Simulation summary

Within r²SCAN, a Ga atom (bonded to 4 O; 3.74 Å from the defect) at an O vacancy holding two H (charge 0; as two H on metals; the missing O was bonded to 2 In and 2 Ga; nearest metals Ga at 1.8 Å, In at 2.1 Å, Ga at 2.4 Å, In at 2.5 Å and In at 3.6 Å) in melt-quenched amorphous InGaZnO₄ (quench rate 270 K/ps) (remark: such values missed their lab check; a learned potential made the glass) is found to have a ⁷¹Ga NMR quadrupolar coupling parameter C_Q of 13.1 MHz and an EFG tensor asymmetry of 0.89.